{"formula": "cubic Mg-Ir-Pd-Al compound MgIrPdAl", "sg": "No. 216", "xc": "r2SCAN", "lightness in the CIE L*a*b* color space": 80, "a* coordinate in CIELAB color space": 1, "color parameter b*": 9, "C* (CIELAB color)": 9}
{"formula": "TaRhPt3", "sg": "C2/c", "xc": "r2SCAN", "lightness in the CIE L*a*b* color space": 79, "a* coordinate in CIELAB color space": 1, "color parameter b*": -2, "C* (CIELAB color)": 2}
{"formula": "Ag2InAl", "sg": "C2/m", "xc": "r2SCAN", "lightness in the CIE L*a*b* color space": 90, "a* coordinate in CIELAB color space": 0.00, "color parameter b*": -1, "C* (CIELAB color)": 1}
{"formula": "tetragonal uranium silicide U3Si", "sg": "No. 140", "xc": "r2SCAN", "lightness in the CIE L*a*b* color space": 84, "a* coordinate in CIELAB color space": 1, "color parameter b*": 3, "C* (CIELAB color)": 3}
{"formula": "tetragonal Y-Pd-Ga compound Y2PdGa7", "sg": "No. 99", "xc": "r2SCAN", "lightness in the CIE L*a*b* color space": 84, "a* coordinate in CIELAB color space": 0.00, "color parameter b*": 2, "C* (CIELAB color)": 2}
{"formula": "BaNiSb2", "sg": "Fmm2", "xc": "r2SCAN+rVV10", "lightness in the CIE L*a*b* color space": 73, "a* coordinate in CIELAB color space": 4, "color parameter b*": 6, "C* (CIELAB color)": 8}
{"formula": "tetragonal Zr2NiPdAg2In2", "sg": "No. 115", "xc": "r2SCAN", "lightness in the CIE L*a*b* color space": 71, "a* coordinate in CIELAB color space": -1, "color parameter b*": -1, "C* (CIELAB color)": 1}
{"formula": "Mg2Rh2P", "sg": "P4/mbm", "xc": "r2SCAN", "lightness in the CIE L*a*b* color space": 75, "a* coordinate in CIELAB color space": 1, "color parameter b*": 4, "C* (CIELAB color)": 4}
{"formula": "orthorhombic yttrium scandium hafnium nitride YScHf2N4", "sg": "No. 74", "xc": "r2SCAN", "lightness in the CIE L*a*b* color space": 87, "a* coordinate in CIELAB color space": -2, "color parameter b*": 97, "C* (CIELAB color)": 97}
{"formula": "hexagonal Pr-Re compound PrRe2", "sg": "No. 194", "xc": "r2SCAN", "lightness in the CIE L*a*b* color space": 83, "a* coordinate in CIELAB color space": -1, "color parameter b*": 3, "C* (CIELAB color)": 4}
{"formula": "trigonal lithium zirconium selenide LiZrSe2", "sg": "No. 164", "xc": "r2SCAN", "lightness in the CIE L*a*b* color space": 62, "a* coordinate in CIELAB color space": -14, "color parameter b*": 9, "C* (CIELAB color)": 17}
{"formula": "Sr2Au4InSn3", "sg": "P-4m2", "xc": "r2SCAN", "lightness in the CIE L*a*b* color space": 80, "a* coordinate in CIELAB color space": 3, "color parameter b*": 7, "C* (CIELAB color)": 7}
{"formula": "orthorhombic Ca-Mg-In compound Ca8Mg2In", "sg": "No. 44", "xc": "r2SCAN", "lightness in the CIE L*a*b* color space": 83, "a* coordinate in CIELAB color space": 0.00, "color parameter b*": 1, "C* (CIELAB color)": 1}
{"formula": "tetragonal Hf-Pd-Ga compound HfPd6Ga", "sg": "No. 123", "xc": "r2SCAN", "lightness in the CIE L*a*b* color space": 81, "a* coordinate in CIELAB color space": 2, "color parameter b*": -3, "C* (CIELAB color)": 3}
{"formula": "Ag2Au9Al4", "sg": "P-3m1", "xc": "r2SCAN", "lightness in the CIE L*a*b* color space": 90, "a* coordinate in CIELAB color space": -3, "color parameter b*": 10, "C* (CIELAB color)": 11}
{"formula": "hexagonal nickel hafnium antimonide Ni2HfSb", "sg": "No. 194", "xc": "r2SCAN", "lightness in the CIE L*a*b* color space": 74, "a* coordinate in CIELAB color space": 0.00, "color parameter b*": 3, "C* (CIELAB color)": 3}
{"formula": "orthorhombic YGeSi", "sg": "No. 63", "xc": "r2SCAN", "lightness in the CIE L*a*b* color space": 76, "a* coordinate in CIELAB color space": 3, "color parameter b*": 1, "C* (CIELAB color)": 3}
{"formula": "Ta2PtS5", "sg": "Cmcm", "xc": "r2SCAN+rVV10", "lightness in the CIE L*a*b* color space": 64, "a* coordinate in CIELAB color space": 1, "color parameter b*": -2, "C* (CIELAB color)": 2}
{"formula": "La4SiAs2S", "sg": "P2/m", "xc": "r2SCAN+rVV10", "lightness in the CIE L*a*b* color space": 61, "a* coordinate in CIELAB color space": 4, "color parameter b*": -3, "C* (CIELAB color)": 5}
{"formula": "hexagonal Ca-La-Pd compound CaLaPd6", "sg": "No. 187", "xc": "r2SCAN", "lightness in the CIE L*a*b* color space": 74, "a* coordinate in CIELAB color space": -1, "color parameter b*": 2, "C* (CIELAB color)": 2}
{"formula": "orthorhombic Y-Rh-Pt compound Y2RhPt", "sg": "No. 26", "xc": "r2SCAN", "lightness in the CIE L*a*b* color space": 77, "a* coordinate in CIELAB color space": 2, "color parameter b*": -1, "C* (CIELAB color)": 2}
{"formula": "SrY3Mg4", "sg": "P4/mmm", "xc": "r2SCAN", "lightness in the CIE L*a*b* color space": 77, "a* coordinate in CIELAB color space": 2, "color parameter b*": 2, "C* (CIELAB color)": 3}
{"formula": "orthorhombic Y6C4Te", "sg": "No. 63", "xc": "r2SCAN", "lightness in the CIE L*a*b* color space": 65, "a* coordinate in CIELAB color space": 3, "color parameter b*": 3, "C* (CIELAB color)": 4}
{"formula": "tetragonal Ag-Au-In compound Ag4Au4In", "sg": "No. 139", "xc": "r2SCAN", "lightness in the CIE L*a*b* color space": 93, "a* coordinate in CIELAB color space": -1, "color parameter b*": 18, "C* (CIELAB color)": 18}
{"formula": "tetragonal CaNiGeSi2", "sg": "No. 107", "xc": "r2SCAN", "lightness in the CIE L*a*b* color space": 78, "a* coordinate in CIELAB color space": -1, "color parameter b*": -4, "C* (CIELAB color)": 4}
{"formula": "tetragonal lanthanum magnesium platinum silicide La2MgPt4Si3", "sg": "No. 115", "xc": "r2SCAN", "lightness in the CIE L*a*b* color space": 72, "a* coordinate in CIELAB color space": 4, "color parameter b*": 2, "C* (CIELAB color)": 5}
{"formula": "tetragonal Ta-Nb-Ru compound Ta4Nb4Ru", "sg": "No. 139", "xc": "r2SCAN", "lightness in the CIE L*a*b* color space": 82, "a* coordinate in CIELAB color space": -3, "color parameter b*": 3, "C* (CIELAB color)": 4}
{"formula": "hexagonal holmium boride HoB2", "sg": "No. 191", "xc": "r2SCAN", "lightness in the CIE L*a*b* color space": 65, "a* coordinate in CIELAB color space": 0.00, "color parameter b*": 7, "C* (CIELAB color)": 7}
{"formula": "tetragonal Fe-Pd-Cu compound Fe3Pd4Cu", "sg": "No. 123", "xc": "r2SCAN", "lightness in the CIE L*a*b* color space": 82, "a* coordinate in CIELAB color space": 0.00, "color parameter b*": 2, "C* (CIELAB color)": 2}
{"formula": "rhombohedral Sr-Ca-Zn-In compound SrCa2Zn2In2", "sg": "No. 166", "xc": "r2SCAN", "lightness in the CIE L*a*b* color space": 82, "a* coordinate in CIELAB color space": -1, "color parameter b*": 11, "C* (CIELAB color)": 11}
{"formula": "tetragonal Nb-Mn-Ru compound Nb3Mn2Ru", "sg": "No. 123", "xc": "r2SCAN", "lightness in the CIE L*a*b* color space": 83, "a* coordinate in CIELAB color space": -1, "color parameter b*": 1, "C* (CIELAB color)": 1}
{"formula": "monoclinic Ba-Ca-Pd compound BaCa2Pd2", "sg": "No. 12", "xc": "r2SCAN", "lightness in the CIE L*a*b* color space": 73, "a* coordinate in CIELAB color space": 4, "color parameter b*": 6, "C* (CIELAB color)": 7}